N at the O site near the SiO2-on-Al0.25Ga0.75N polar-face interfaces, d = 5.6 Å into a-SiO2 from the metal-polar (0001) Al0.25Ga0.75N interface (#1), 2 Si nearest neighbours; TASK (remark: one site in one model; the same calculation in HSE06 missed its lab check); transition level above valence band of Al0.25Ga0.75N (+1/0): 0.00 eV; transition level above valence band of Al0.25Ga0.75N (0/-1): 1.96 eV
interstitial O near the interface of Al2O3 on Al0.25Ga0.75N(0001), 0.5 Å into the Al0.25Ga0.75N from interface 1, the Ga face, (0001), of Al0.25Ga0.75N against Al2O3, bonded to 1 Al + 3 Ga at charge +2, bonded to 1 Al + 2 Ga at charge -2; r2SCAN (remark: one site in one model; includes a wider rearrangement of the stack; the defect moves or rebonds away from this site; its depth differs with its charge; the same calculation in HSE06 missed its lab check); transition level above valence band of Al0.25Ga0.75N (0/-2): 2.44 eV
O on N's site with added H near the interface of Si3N4 on the polar faces of Al0.25Ga0.75N, depth 4.1 Å in Al0.25Ga0.75N from interface 1 between metal-polar (0001) Al0.25Ga0.75N and Si3N4; TASK (remark: one site in one model; a metastable level in HSE06; the passivant doesn't stay bonded at the defect; the same calculation in HSE06 missed its lab check); transition level above valence band of Al0.25Ga0.75N (+1/0): 0.80 eV